{"formula": "Sn2Pb5Si", "sg": "R3m", "xc": "GGA-PBEsol", "remark": "doubtful: the cell and its end members may not have kept one structure", "formation energy referenced to the R3m phases of SnSi₃ and SnPb₃ [meV/atom]": 78.77}